crystal	space group	system	method	unit cell dimension a [angstrom]	crystal density [g/cm^3]	mean distance to the closest neighbouring atom [angstrom]	d_min(Cu–first shell) [angstrom]	d_max from Cu to its first coordination shell [angstrom]	ΔV/V [%]
Au2CuSn	Fm-3m, No. 225	at 6 GPa	r2SCAN	6.465	14.16	2.800	2.800	2.800	-4.780